Simulation summary

Within r²SCAN on HSE06 geometries, the lutetium-copper pair (Lu_Hf–Cu_i) in monoclinic hafnium(IV) oxide (space group P2_1/c) (charge -1, spin 1/2, about C1 symmetry, nucleus: O with 4 Hf at 2.11 to 2.30 Å, 2.87 Å from the atom with the most spin) (remark: this charge is never the stable one) is found to have a CQ(¹⁷O) of -0.49 MHz and a Voronoi spin population of the atom of 0.064 electrons.
Within r²SCAN on HSE06 geometries, calcium on the aluminum site in α-aluminum(III) oxide (charge +1, spin 1, about C1 symmetry, nucleus: O with 3 Al at 1.87 to 1.96 Å, 1 O at 2.13 Å and 1 Ca at 2.16 Å, 2.13 Å from the atom with the most spin) is found to have a CQ(¹⁷O) of -6.50 MHz and a Voronoi spin population of the atom of 0.433 electrons.
Nickel on the zirconium site in monoclinic zirconium(IV) oxide (charge 0, spin 1, about C1 symmetry, nucleus: O with 3 Zr at 2.05 to 2.20 Å, 4.08 Å from the atom with the most spin) was studied in DD-PBE0 on HSE06 geometries (remark: a lower, rearranged state exists; the sign means little, as η is near 1), where its CQ(¹⁷O) equals 1.09 MHz.